Simulation summary

Formula  Space group  Case  Theory  Remark  Result
hydroxylated h-La₂O₃(0001) with 10.0 OH nm⁻²  -  reaction O-H* + HfCl4 → O-HfCl3* + HCl, 10 Pa gas pressure, 1.20 nm² cell  transition-state theory on ωB97M-V//r²SCAN+rVV10  r2SCAN+rVV10 missed its lab check on sticking probabilities; a higher saddle may lie on the way; includes a rearrangement of the surface; other bonds change too; the saddle may be that of another motion; the slab has a lower form; the surface has many forms, and lower ones may exist; with estimated vibrations  Arrhenius Ea of the reaction from the adsorbed state at 250 °C 1.31 eV; log10[k(250 °C)/s⁻¹] for the adsorbed precursor state reacting 0.2
La in place of Hf paired with a vacancy of O at the 180° domain wall on (010) in polar orthorhombic (Pca21) HfO2  -  with the tetragonal pattern reversed and the polar layers in register, which is locally Pbca, charge +1, defect at (0, 0, 0) and (0.25, -0.25, 0.25) of the non-polar parent's cell, 3-fold O site, one defect per 53 Å² of wall, wall moving with oxygen staying in its cation tetrahedron  r²SCAN+rVV10  not checked against measurements  total barrier to moving the same area of domain wall with no defect present 2.124 eV
Ruddlesden-Popper-type Ca₂ZrO₄  -  stress-free, space group Pbca, the ideal Ruddlesden-Popper cell's axes a ≤ b, single domain at 0 K and fixed strain  DFT (LDA)  -  zero-frequency relative permittivity along a 22.5; εb(0) 22.5; static k value in the c direction 15.3
bare (110) face of RuAl  -  surface Ru atom (bonded to 6 Al and 4 Ru, and to As of the adsorbate; 0.1 Å above the adsorbate-free surface's top heavy atom) beside intact adsorbed AsH3, surface coverage 1.00 nm⁻²  r²SCAN ΔSCF on r²SCAN+rVV10 geometries  its lab check passed, but had no case like this; at best metastable, as a reacted form is lower  binding energy offset of the ruthenium 3d5/2 photoemission peak from the substrate's own peak 0.22 eV; initial-state part of BE(Ru 3d5/2) − BE(substrate Ru 3d5/2) 0.25 eV; final-state relaxation term in BE(Ru 3d5/2) − BE(substrate Ru 3d5/2) -0.03 eV
Cl-covered Si(001)-2×1  -  reaction Ge (second layer) + Si (top layer) → Ge (top layer) + Si (second layer) (direct exchange between the top two layers; the two bonded atoms swap places directly, with no adatom or vacancy to help), lateral cell area of 2.36 nm²  rev-vdW-DF2//r²SCAN+rVV10  not checked against measurements  activation energy barrier (Ea) 3.21 eV; energy barrier of the reverse step 2.90 eV
Hf₀.₅Zr₀.₅O₂ with the monoclinic P21/c structure and 12.5% cationic substitution by Ti  -  coherent with the (001) plane of the polar phase at +2% biaxial strain, in its own most stable orientation, one SQS supercell (Hf₁₄Zr₁₄Ti₄O₆₄)  DFT (LDA)  not checked against measurements  calculated E_gap (counting any defect levels) 3.0 eV
bcc W(110) with 4.4 O atoms per nm², deposited at random and annealed  -  mean of 2 samples, 114 Å² surface cell  DFT (r2SCAN)  not checked against measurements  k∥-conserving fraction of electron reflection 0.47; fraction of electrons undergoing interband reflection 0.31
CH₃CH(CH₃)CHC(CH₃)CH₃/Ru(101̄5)  -  -  optB88-vdW//rev-vdW-DF2  the same calculation in rev-vdW-DF2 missed its lab check on binding energies  adsorption Gibbs free energy ΔG_ads(T, p) at T = 200 °C and p = 10 Pa, harmonic approximation -0.52 eV; adsorption Gibbs free energy ΔG_ads(T, p) at T = 300 °C and p = 10 Pa, harmonic approximation -0.22 eV; adsorption Gibbs free energy ΔG_ads(T, p) at T = 400 °C and p = 10 Pa, harmonic approximation 0.08 eV
missing O atom near the interface of amorphous Al₂O₃ with amorphous InGa₃Zn₂O₈  -  d = 2.6 Å from interface 1 into a-InGa₃Zn₂O₈, first shell 1 Ga / 2 Zn  hybrid DFT (HSE06)  one site in one model; one charge is only metastable; the glass itself may hold the carrier; includes a wider rearrangement of the stack; not converged with the cell's size; a lower structure may be missing; this method missed its lab check  thermodynamic charge-state transition energy (+2/+1) measured from the valence band top of amorphous InGa₃Zn₂O₈ 3.22 eV; (+2/+1) charge transition level below the CBM of amorphous InGa₃Zn₂O₈ -0.36 eV; thermodynamic charge-state transition energy (+2/+1) measured from the valence band top of amorphous Al₂O₃ 2.98 eV; (+2/+1) charge transition level below the CBM of amorphous Al₂O₃ 2.46 eV
(101) face of alpha-cristobalite SiO₂ carrying 4.9 hydroxyls per square nanometre as single silanols  -  Hf atom (in HHfI2S; bonded to S and 2 I, and to 2 O of the surface) of the adsorbed product of the step O-HfI3* + H2S → O-HfI2(SH)* + HI (earlier: HfI4 binds at O-H and loses I as HI), surface coverage 0.61 nm⁻²  HSE06 ΔSCF on r²SCAN+rVV10 geometries  its lab check passed, but had no case like this; its calibration, in a metal, may not carry over; the product may have lower forms; less sure for a transition metal in a compound  Hf 4f7/2 core-level binding energy (CLBE, from the surface's pre-adsorption vacuum level, aligned to one measured peak) 22.77 eV
amorphous Si3N4 with 4.3 NH2 and 4.3 NH per nm²  -  reaction N-H* + CoCp(CO)2 → N-Co(CO)2* + CpH (CoCp(CO)2 = dicarbonyl(cyclopentadienyl)cobalt), 1.16 nm² cell  HSE06-D3(BJ)//r²SCAN+rVV10  r2SCAN+rVV10 missed its lab check on barriers; its edge-sharing tetrahedra may be unusually reactive; one patch of a glass that a learned potential made; the slab has a lower form  energy barrier with respect to the adsorbed state 1.71 eV; transition-state energy relative to the separated reactants 0.89 eV
aqueous half-reaction [Ru(NO3)(H2O)5]²⁺ + e⁻ ⇌ [Ru(NO3)(H2O)5]⁺  -  ligand, in any protonation state: nitrate  ωB97M-V/SMD//B3LYP-D4 with 12 explicit outer waters  the method's mean absolute error on like measurements is 0.19 V  standard half-cell reduction potential versus SHE 0.40 V
gaseous MoCl2Br2⁺  -  doublet, cation of: dibromodichloromolybdenum  ωB97X-D3(BJ)  -  central atom–ligand distance d(Mo–Cl) 2.156 angstrom; central atom–ligand distance d(Mo–Br) 2.292 angstrom; bromine–molybdenum–bromine angle 110 °; bromine–molybdenum–chlorine angle 108 °; chlorine–molybdenum–chlorine angle 116 °
vapor-phase elimination of atomic I from RuO₂I to give RuO₂  -  -  PBE0-D3(BJ)//ωB97X-D3(BJ)  not checked against measurements  0 K bond dissociation energy 2.36 eV
gas-phase dissociative ionization e⁻ + Mo(O)EtCl → MoEtCl + O⁺ + 2 e⁻  -  -  r²SCAN-D4//ωB97X-D3(BJ)  not checked against measurements; a ground state's spin is unsure  0 K thermochemical threshold energy 20.01 eV
an O vacancy near the interface of amorphous SiO2 on amorphous InGaZnO4  -  4.2 Å into the amorphous InGaZnO4 from interface 1, at a site bonded to 1 Ga + 2 In  hybrid DFT (HSE06)  one site in one model  M_tot (spin) for charge state 0 0.00 μ_B; min. Ga-In distance across vacancy (charge state 0) 2.57 angstrom
adsorbate-free Ir (111) facet  -  C atom (in C9H17N2Zr; bonded to 3 H and N; one of 4 alike) of reacted ZrCp(NMe2)3 (split into C9H17N2Zr (on Ir) and C2H6N (on Ir)), surface coverage 0.98 nm⁻²  RPBE ΔSCF on r²SCAN+rVV10 geometries  not checked against measurements; other products may be lower  ΔEB(C 1s) relative to C bound to 3 H and N in CpZr(NMe2)3 vapor, vacuum-referenced by adding the adsorbate-free surface's work function -0.28 eV
AlMe2Cl adsorbed on hydroxylated tetragonal SrTiO3(001), SrO-ended, with 3.3 OH that bridge two Sr and 3.3 lattice OH per nm²  -  adsorbed without dissociation, 0.83/nm²  ωB97M-V//r²SCAN+rVV10  not checked against measurements; partly dissociated, with a bond stretched by over 18%; the real surface's reconstruction is left out; the surface is metastable, as it has a lower form  adsorption energy relative to ½ [AlMe2Cl]2 -2.54 eV
low-density a-InGaZnO₄ (ρ = 5.53 g/cm³)  -  Ga atom (bonded to 4 O; 4.00 Å from the defect) at interstitial H (charge +1; as a hydroxyl; nearest metals Ga at 2.3 Å, In at 2.8 Å, In at 2.9 Å, In at 3.2 Å and In at 3.3 Å)  LAK on r²SCAN geometries  such values missed their lab check; a learned potential made the glass  quadrupole interaction constant C_Q of the ⁷¹Ga nucleus 18.0 MHz
missing O atom near the interface of amorphous Al₂O₃ with amorphous InGaZnO₄  -  1.6 Å from interface 2 on the amorphous InGaZnO₄ side  hybrid DFT (HSE06)  one site in one model; shallow levels aren't counted; includes a wider rearrangement of the stack; a lower structure may be missing  stable charge q between the valence and conduction band edges of a-InGaZnO₄ 2 e
W₂C  P3̄1m  Agᵢ  optB86b-vdW on r²SCAN geometries  not checked against measurements  E_sol(Ag) vs. bulk Ag 5.79 eV
ZrB2  P6/mmm  Cu on Zr's site, rich limits set by the pure elements or spontaneous vacancies, ignoring other compounds  DFT (r2SCAN)  not checked against measurements; may not be converged with the cell's size  dissolution energy of Cu from bulk Cu (Zr-rich) 4.93 eV; dissolution energy of Cu from bulk Cu (B-rich) 1.73 eV
α-Al2O3  R-3c  N on O's site next to a vacancy of Al, charge -1, spin 1/2, about C1 symmetry, nucleus: O with 1 N at 1.42 Å and 2 Al at 1.92 to 2.00 Å, 1.42 Å from the atom with the most spin  DD-PBE0 on HSE06 geometries  -  isotropic part of the ¹⁷O hyperfine tensor -11.5 MHz; electron–nuclear dipolar coupling constant T for ¹⁷O (A∥ = A_iso + 2T) -16.9 MHz; ¹⁷O NQCC -12.7 MHz; integrated spin magnetization in the atom's Voronoi volume 0.076 electrons
bare CoSi2(111), ending in a Si-Co-Si trilayer  -  surface Si atom (bonded to 3 Co and Si, and to Mo of the adsorbate; level with the adsorbate-free surface's top heavy atom; one of 2 alike) beside reacted Mo(CO)6 (split into C5MoO5 (on Co and Si) and CO (on Co)), coverage 0.91 per nm²  RPBE ΔSCF on r²SCAN+rVV10 geometries  its lab check passed, but had no case like this; other products may be lower  Fermi-referenced Si 2p3/2 XPS binding energy calibrated to a single measured peak 98.98 eV; binding energy offset of the silicon 2p3/2 photoemission peak from the substrate's own peak -0.52 eV
aqueous [SbOF₂(OH)₃]²⁻ ion  -  singlet octahedral complex  B3LYP-D4/C-PCM with 12 explicit outer waters  -  d_avg(Sb–F) 2.031 angstrom; average Sb=O bond length 1.922 angstrom; average antimony–hydroxide bond distance 2.004 angstrom; number of hydrogen bonds donated to outer-sphere water molecules 3; number of hydrogen bonds accepted from outer-sphere water molecules 8
chlorine-covered germanium (111) surface  -  reaction GeH2(g) + Cl* → GeH2Cl* (insertion in a surface bond) at a surface Ge atom, lateral cell area of 1.25 nm²  rev-vdW-DF2//r²SCAN+rVV10  not checked against measurements; other bonds change too; the saddle may be that of another motion  activation energy with respect to the adsorbed reactant 0.44 eV; transition-state energy relative to the separated reactants -0.52 eV; energy barrier of the reverse step 1.55 eV
diamond cubic Si  Fd-3m  Ga on Si's site next to a vacancy of Si, net spin 0 μB at charge +1 and 1 μB at charge 0  r²SCAN + one-dimensional multiphonon theory with HSE06 coupling  the carrier changes its orbital on the way; such values missed their lab check badly, and real capture can be far faster  direct MPE hole capture cross section at 300 K (initial charge 0) 2.1e-14 cm²
Si-terminated (021) surface of C49-TiSi₂ (indexed with a < c < b) with a layer of adsorbed C atoms  -  lateral cell area: 1.36 nm²  optB88-vdW//rev-vdW-DF2  not checked against measurements; lies above a mixture of thinner and denser layers in rev-vdW-DF2  E_f per adsorbate at 4.4 nm⁻² (average, referenced to CH₄(g) and H₂(g)) 1.45 eV
a single Mo adatom on monolayer MoTe2  -  -  DFT-PBEsol  the same calculation in r2SCAN+rVV10 missed its lab check on barriers; the adatom is metastable, as it's lower once it enters or rearranges the surface; assumes that the spin changes freely along the path; functionals disagree on its spin  minimum activation energy for surface diffusion by hopping 0.466 eV
amorphous TiO₂ with 4.1 OH/nm²  -  reaction O-[C5H13O2Si]* + MoCl5 → O-MoCl4* + [C5H13O2Si]Cl at a full inhibitor layer of trimethoxy(propyl)silane (bound by Si(nPr)(OMe)3 + H* → SiC5H13O2* + CH4O; 2.0 per nm²), slab cell with a surface area of 1.46 nm²  r²SCAN+rVV10  an unconfirmed saddle; one patch of a glass that a learned potential made  QTAIM charge of the reacting O atom at the transition state -1.26 e; QTAIM charge of the reacting Si atom at the transition state 3.10 e; QTAIM charge of the reacting Mo atom at the transition state 2.21 e; QTAIM charge of the reacting Cl atom at the transition state -0.61 e
gas-phase dissociative electron attachment e⁻ + SiF2(NEtMe) → SiF2 + NEtMe⁻  -  -  CCSD(T)//ωB97X-D3(BJ)  not checked against measurements  0 K thermochemical threshold energy 1.41 eV
amorphous HfO₂ with 6.7 OH/nm²  -  reaction O-H* + SnCl4 → O-SnCl3* + HCl, 10 Pa gas pressure, 1.19 nm² cell  transition-state theory on rev-vdW-DF2//r²SCAN+rVV10  this method missed its lab check on sticking probabilities; a lower path may exist; one patch of a glass that a learned potential made; the saddle may be that of another motion  log10(net TOF / s⁻¹) at 150 °C, without competing reactions -1.5; log10(net TOF / s⁻¹) at 250 °C, without competing reactions 1.4; log10(net TOF / s⁻¹) at 350 °C, without competing reactions 2.6; log10(net TOF / s⁻¹) at 450 °C, without competing reactions 2.4